DFT results

Crystal & Symmetry & Case & Functional & Remark & Shortest Ta–Ta bond length at peak stress among bonds present in the unstrained crystal [Å] & d$_{max}$(Ta–Ta) at peak stress over the neighbour pairs of the undeformed lattice [Å] \\
\hline
Ta & #229 & sheared along [$\bar{1}$$\bar{1}$1] on the (112) plane with hydrostatic pressure held at 8 GPa, remaining stresses relaxed, stress and strain referenced to the hydrostatically compressed crystal & r²SCAN & past the first instability in r2SCAN & 2.72 & 3.59 \\